DFT results

the gas-phase dissociative electron attachment e⁻ + SnCl4(thf) → SnCl4⁻ + THF, thf: tetrahydrofuran / ωB97M-V//ωB97X-D3(BJ) (remark: not checked against measurements) / thermochemical threshold E<sub>th</sub>(0 K) -1.85 eV
amorphous InGaZnO4 of low density (5.53 g/cm³), O atom (bonded to 1 In, 1 Ga and 1 Zn; 3.01 Å from the defect) at an O vacancy holding two H (charge 0; as two H on metals; the missing O was bonded to 1 In and 2 Ga; nearest metals Ga at 1.6 Å, In at 2.2 Å, Ga at 2.5 Å, Zn at 2.9 Å and Ga at 3.6 Å) / DFT-r2SCAN (remark: not checked against measurements; a learned potential made the glass; with the core hole its sign may differ) / initial-state O 1s core-level shift (CLS) from the mean O binding energy in the defect-free film -0.07 eV / initial-state O 1s core-level shift (CLS) from the same atom's binding energy in the pristine structure 0.26 eV
atom of hydrogen bound to the silicon-terminated (111) face of CoSi<sub>2</sub> already covered with 6.3 CH<sub>2</sub>CHCH<sub>2</sub> units per square nanometer, surface cell area 1.12 nm² / RPBE//rev-vdW-DF2 (remark: the same calculation in rev-vdW-DF2 missed its lab check on clean surfaces; the surface itself rearranges; the search may have missed a lower arrangement of the layer) / formation energy with H<sub>2</sub>(g) as the reference state 0.03 eV / weakening of adsorption relative to the clean surface (positive if weaker) 0.29 eV
gas-phase reaction InH2(OSiMe3) → InH + SiMe3(OH) / r2SCAN-D4//PBE0-D3(BJ) (remark: not checked against measurements) / enthalpy of activation at 298 K (one step) 167.6 kJ mol⁻¹